formula  symmetry  case  functional  density of states within about 0.2 eV of the Fermi level [states/eV per atom]
(1 0 0) orthorhombic CaPtAl surface  #62  film thickness 7.1 Å  HSEsol  0.575
(11-20) trigonal Ti₃WAl₂C₂ surface  #156  film thickness 7.5 Å  DFT (r2SCAN)  0.545